Calculated properties

1. CdSiF6 [R-3, No. 148], +2% biaxial strain in the (10-10) plane: SevenNet-0 (machine-learned potential) energy relative to the unstrained cell 2.112 meV/atom, mean in-plane stress, positive in tension 1.216 GPa
2. tetragonal SrC2 [I4/mmm, No. 139], -1.5% biaxial strain in the (001) plane: r²SCAN energy relative to the unstrained cell 3.501 meV/atom, mean in-plane stress, positive in tension -1.948 GPa
3. SrAl4O7 [C2/c, No. 15], +2% biaxial strain in the (001) plane: SCAN+rVV10 energy relative to the unstrained cell 6.682 meV/atom, mean in-plane stress, positive in tension 4.144 GPa
4. Rb2HgO2 [I4/mmm, No. 139], -1% biaxial strain in the (110) plane: PET-OMat-S+D3(BJ) (machine-learned potential) energy relative to the unstrained cell 1.039 meV/atom, mean in-plane stress, positive in tension -0.721 GPa
5. TiSiO4 [Cmmm, No. 65], +4.5% shear strain between [010] and [001]: GGA-PBEsol energy relative to the unstrained cell 7.093 meV/atom, shear stress 5.519 GPa
6. PbTiF6 [Fm-3m, No. 225], +3% uniaxial strain along [001], other dimensions held: MACE-MPA-0+D3(BJ) (machine-learned potential) energy relative to the unstrained cell 6.134 meV/atom, uniaxial stress, positive in tension 2.833 GPa
7. InGaAlP3 [P3m1, No. 156], +1% biaxial strain in the (0001) plane: GFN1-xTB (tight binding) energy relative to the unstrained cell 1.862 meV/atom, mean in-plane stress, positive in tension 1.286 GPa
8. Ti4PtLi [P4/mmm, No. 123], -1.6% biaxial strain in the (110) plane: PET-OMat-S (machine-learned potential) energy relative to the unstrained cell 3.295 meV/atom, mean in-plane stress, positive in tension -1.956 GPa
9. TiAuGa [F-43m], -3.6% biaxial strain in the (001) plane, other dimensions held: MS2 energy relative to the unstrained cell 51.26 meV/atom, mean in-plane stress, positive in tension -12.82 GPa
10. zincblende AlN, +1.2% shear strain between [001] and [110]: PET-OMAD-S (machine-learned potential) energy relative to the unstrained cell 0.755 meV/atom, shear stress 1.952 GPa
11. chalcopyrite ZnSnN2 [I-42d], -1% biaxial strain in the (001) plane: r2SCAN+D3(BJ) energy relative to the unstrained cell 1.460 meV/atom, mean in-plane stress, positive in tension -1.775 GPa
12. fct CoPt, -2.4% uniaxial strain along [110]: MEAM (force field) energy relative to the unstrained cell 3.470 meV/atom, uniaxial stress, positive in tension -3.329 GPa
13. Al3AsSb2 [I-4m2], -3.6% biaxial strain in the (001) plane: TPSS energy relative to the unstrained cell 21.30 meV/atom, mean in-plane stress, positive in tension -3.560 GPa
14. Ga2O3 [R3m], -1.5% biaxial strain in the (0001) plane, other dimensions held: MACE-MPA-0 (machine-learned potential) energy relative to the unstrained cell 7.588 meV/atom, mean in-plane stress, positive in tension -7.954 GPa
15. BaZnO2 [Cmcm, No. 63], -1% biaxial strain in the (001) plane: PET-OMAD-S (machine-learned potential) energy relative to the unstrained cell 2.182 meV/atom, mean in-plane stress, positive in tension -2.322 GPa
16. MgCu2In2S5 [Cm, No. 8], +4.5% biaxial strain in the (010) plane: GGA-PBEsol energy relative to the unstrained cell 30.77 meV/atom, mean in-plane stress, positive in tension 5.046 GPa
17. ZrNi2Si2 [I4/mmm, No. 139], +2.4% biaxial strain in the (001) plane, other dimensions held: SevenNet-l3i5 (machine-learned potential) energy relative to the unstrained cell 17.16 meV/atom, mean in-plane stress, positive in tension 7.732 GPa
18. Cs4Cu3Ag [Pmm2, No. 25], +1% biaxial strain in the (001) plane: PET-OMat-S (machine-learned potential) energy relative to the unstrained cell 0.409 meV/atom, mean in-plane stress, positive in tension 0.147 GPa
19. SrNbNO2 [I4cm, No. 108], +0.5% uniaxial strain along [110]: GGA-PBEsol energy relative to the unstrained cell 0.257 meV/atom, uniaxial stress, positive in tension 1.258 GPa
20. Pt2Mo-type VNi2 [Immm, No. 71], +3% uniaxial strain along [001], other dimensions held: MEAM (force field) (remark: doubtful: it relaxed to a cell whose proportions differ from the given one's by over 8%) energy relative to the unstrained cell 12.04 meV/atom, uniaxial stress, positive in tension 10.13 GPa
21. hexagonal ZnS, -0.8% uniaxial strain along [11-20]: r²SCAN energy relative to the unstrained cell 0.384 meV/atom, uniaxial stress, positive in tension -0.749 GPa
22. Al2PSb [R3m, No. 160], +1.5% uniaxial strain along [0001]: MACE-MPA-0 (machine-learned potential) energy relative to the unstrained cell 1.744 meV/atom, uniaxial stress, positive in tension 1.488 GPa
23. BaSrCa2O2Te2 [P3m1, No. 156], +1.2% biaxial strain in the (0001) plane: r²SCAN energy relative to the unstrained cell 1.414 meV/atom, mean in-plane stress, positive in tension 0.626 GPa
24. rock-salt YN [Fm-3m], +1% biaxial strain in the (001) plane: PET-OMAD-S (machine-learned potential) energy relative to the unstrained cell 3.145 meV/atom, mean in-plane stress, positive in tension 3.455 GPa
25. Sc2ZnGeN4 [I-4], +2.4% biaxial strain in the (110) plane, other dimensions held: GGA-PBEsol energy relative to the unstrained cell 15.44 meV/atom, mean in-plane stress, positive in tension 7.744 GPa
26. TaRuSb [F-43m, No. 216], +2.4% uniaxial strain along [001]: PET-OMAD-S (machine-learned potential) energy relative to the unstrained cell 5.419 meV/atom, uniaxial stress, positive in tension 3.865 GPa
27. ScAlN2 [P4/mmm, No. 123], +3.6% biaxial strain in the (001) plane, other dimensions held: LDA energy relative to the unstrained cell 40.77 meV/atom, mean in-plane stress, positive in tension 16.72 GPa
28. GaAl2P2Sb [I-4m2, No. 119], -3.6% uniaxial strain along [001]: PET-MAD-S 1.6+D3(BJ) (machine-learned potential) energy relative to the unstrained cell 6.625 meV/atom, uniaxial stress, positive in tension -2.456 GPa
29. AgCu2SbTe4 [I-42m, No. 121], +1.5% biaxial strain in the (110) plane: HSE energy relative to the unstrained cell 3.488 meV/atom, mean in-plane stress, positive in tension 1.232 GPa
30. CdZn3Se3Te [Pmm2, No. 25], +2.4% uniaxial strain along [010], other dimensions held: LDA energy relative to the unstrained cell 4.412 meV/atom, uniaxial stress, positive in tension 2.358 GPa
31. YRhTe [F-43m, No. 216], -0.8% biaxial strain in the (111) plane: LDA energy relative to the unstrained cell 1.854 meV/atom, mean in-plane stress, positive in tension -1.557 GPa
32. TiIr [Cmmm, No. 65], -1.5% biaxial strain in the (001) plane: MACE-MPA-0 (machine-learned potential) energy relative to the unstrained cell 7.907 meV/atom, mean in-plane stress, positive in tension -5.547 GPa